Computed values

formula, symmetry, functional, remark, ω_max(Γ) [cm^-1]
Sr₂Zr₂As₃Cl₃, #38, PET-OMAD-S (machine-learned potential), without LO-TO splitting, 295